Simulation summary

r2SCAN meta-GGA gives a substitutional Pb impurity at the Ag site (4-fold site) in Ag$_3$VO$_4$ (space group #2) (1 in 12) a calculated max. energy gap near E$_F$ of 0.530 eV and a calculated electronic gap between occupied and empty levels of 0.000 eV. WC predicts that a sheet of WSSe (space group #160) (1 layer) (remark: doubtful) has a valence band maximum below the vacuum level of 5.2 eV.